BaAu8Cu4 (C2/m), neutral Au vacancy (14-fold site), 26-atom cell; r2SCAN+D4; density of states within about 0.4 eV of the Fermi level: 0.248 states/eV per atom
ordered Ga0.8Al0.2Sb (I-4m2); PET-OMAD-S (machine-learned potential); bulk modulus: 48 GPa
Cd2HgSe2Te (Imm2); CAM-B3LYP+SOC; calculated widest gap near the Fermi level: 2.691 eV; calculated gap between filled and empty levels: 2.691 eV
BaGa2Si2 (Cmcm); DFT-PBEsol; bulk modulus: 59 GPa
VCr2Pt8 (Immm), (001) slab, film thickness 5.8 Å; DFT-PBEsol; calculated band gap: 0.00 eV
Sc2ZrAl5 (I4/mmm), neutral Zr interstitial, 32-atom cell; DFT (r2SCAN); largest shift of a host atom: 3.522 Å
Mo2VSe6 (Cm), neutral vanadium interstitial, supercell of 27 atoms; r2SCAN+rVV10; largest shift of a host atom: 0.061 Å
Sc5Cu2 (C2/c), neutral Cu interstitial (Cu_i), supercell of 28 atoms; DFT (r2SCAN); largest shift of a host atom: 0.517 Å
WMo8 (I4/mmm), (100) slab, film thickness 9.4 Å; r2SCAN+SOC; work function: 3.76 eV
Ba2AuO2Br (R-3m), neutral Au-on-Br antisite defect (Au_Br), supercell of 24 atoms; hybrid DFT (HSE06); calculated widest gap near the Fermi level: 3.517 eV; calculated gap between filled and empty levels: 3.517 eV
Ag2SnSe3 (Cmc21), (010) surface, 7.3 Å film; PET-OMat-S (machine-learned potential); surface energy: 0.10 J/m2
TiV2Se6, neutral Ti-on-vanadium antisite defect (Ti_V) in a sheet, supercell of 27 atoms; WC; work function: 5.43 eV
HfTa5Mo4 (P4/mmm), (110) surface, 6.8 Å film; hybrid DFT (HSE06) (remark: doubtful: it includes the strain energy of another functional's geometry); surface energy: 2.75 J/m2
FeTa2O6 (C2/m), (010) surface, 5.6 Å film; r2SCAN+rVV10; electron affinity: 2.76 eV
RbLaTl2Br6 (R3); DFT (r2SCAN); lattice constant a: 8.317 Å; lattice constant c: 21.05 Å
Ti2TaB6 (P-31m), neutral Ta-on-Ti antisite defect (Ta_Ti), 54-atom supercell, elemental reference states; DFT (r2SCAN); defect formation energy: 1.28 eV